{"formula": "amorphous InGaZnO4", "case": "Zn atom (neighbours O at 1.88, 1.89 and 1.94 Å; nearest metal Zn at 2.84 Å; 2.19 Å from the defect) at an O vacancy (charge +2; the missing O was bonded to 2 In and 2 Zn; nearest metals Zn at 2.2 Å, In at 2.4 Å, In at 2.4 Å, Ga at 3.0 Å and Zn at 3.5 Å)", "xc": "r2SCAN", "remark": "not checked against measurements; a learned potential made the glass; includes a lasting rearrangement of the glass; without the cell's charged background, about 0.2 eV higher per unit of positive charge; with the core hole its sign may differ", "initial-state Zn 1s core-level shift (CLS) from the mean Zn binding energy in the defect-free film [eV]": 0.91, "initial-state Zn 1s core-level binding energy shift relative to the same atom in the defect-free structure [eV]": 1.03}